{"compound": "a shorted capacitor of polar (Pca21) Hf0.5Zr0.5O2 (001) between W(110) electrodes", "system": "8 cation planes thick, ordered alloy, bcc W strained to fit the film, abrupt single-domain model, polarization counted from cubic fluorite, with 1 O added for each outermost cation at its top interface, polarized toward the top interface, planes counted from the interface that the polarization points away from", "method": "r2SCAN+rVV10", "remark": "not checked against measurements", "out-of-plane polar cation-anion offset in cation plane 8 [Å]": 0.27}